First-principles data

CaAuZn2Ga (Imm2) | DFT-r2SCAN | optical absorption per unit volume of a small spherical particle in water between 400 and 700 nm 23 μm²/μm³ | optical absorption per unit volume of a small spherical particle in water between 700 and 1350 nm 4.1 μm²/μm³
RhIr5Ga6 (Cmmm) | DFT-r2SCAN | optical absorption per unit volume of a small spherical particle in water between 400 and 700 nm 14 μm²/μm³ | optical absorption per unit volume of a small spherical particle in water between 700 and 1350 nm 6.4 μm²/μm³